3-atom manganese cluster adsorbed on the hydrogen-passivated 4H-SiC(0001) surface (one H per outermost Si), putative ground state, reactive adsorption included; r2SCAN+rVV10 (remark: it reacts with the surface, and a lower structure may well be missing); closest Mn···Mn contact within the cluster 2.54 Å; d<sub>min</sub>(H_surf) 1.73 Å; Bader net charge on the supported cluster (positive = electron-deficient) 2.43 e; cluster net spin magnetic moment from Hirshfeld analysis 2.9 Bohr magnetons; binding energy of the cluster to the surface, relative to the free cluster in the same frozen geometry (positive if bound) 3.43 eV
Mn_4 on the Ru(0001) surface with θ_H = 1 ML in fcc hollows, energetically preferred flat adsorption geometry; r2SCAN+rVV10; closest Mn···Mn contact within the cluster 2.62 Å; d<sub>min</sub>(H_surf) 1.97 Å; Bader net charge on the supported cluster (positive = electron-deficient) 2.19 e; cluster net spin magnetic moment from Hirshfeld analysis 0.3 Bohr magnetons; binding energy of the cluster to the surface, relative to the free cluster in the same frozen geometry (positive if bound) 8.56 eV